DFT results

- Cd$_{2}$FeGeO$_{4}$ [P1, no. 1]: r2SCAN+U shifted to the HSE06 gap computed onset above band gap 0.36 eV, onset of direct absorption at 10 per μm 2.21 eV, efficiency of an ideal solar cell 0.5 μm thick by direct absorption 17.5 %